Simulation summary

Crystal	Symmetry	Case	Functional	Remark	Result	lab value
C1 Mo2 Zr1	P6$_3$/mmc	-	DFT (PBEsol)	-	mean atomic volume 14.7 A^3/atom	-
As4 In5 P1	I-4m2	+2.4% biaxial strain in the (001) plane	GFN1-xTB (tight binding)	without LO-TO splitting	highest phonon wavenumber at q = 0 (without LO–TO splitting) 320 cm-1	-
Cd2 Se5 Zn3	I-4m2	-	r²SCAN0	-	calculated E$_{gap}$ 2.85 eV	-
Ag3 Rh4 Ti1	P4/mmm	-	DFT (PBEsol)	-	K$_0$ 192 GPa	-
stannite Cu$_2$ZnSiTe$_4$	-	+1.2% biaxial strain in the (100) plane	HISS+SOC	-	calculated E$_{gap}$ 1.17 eV	unstrained Cu2ZnSiTe4 (stannite, I-42m): band gap 1.47 eV (300 K, direct)
C1 Si5	P-6m2	-3% uniaxial strain along [1-100], other dimensions held	hybrid DFT (HSE06)	-	DOS within ~0.4 eV of E$_F$ 0.074 states/eV per atom; energy relative to the unstrained structure 9.776 meV per atom; uniaxial stress σ (positive in tension) -6.128 GPa	-
Br3 Cl3 K2 Te1	Cm	on the lattice of Rb2TeBr3Cl3	HSE12	-	calculated lowest direct band-gap energy E$_{dir}$ 3.651 eV	-
TiRu3	Pm-3m	-	rSCAN	-	formation energy per atom -0.21 eV atom⁻¹	-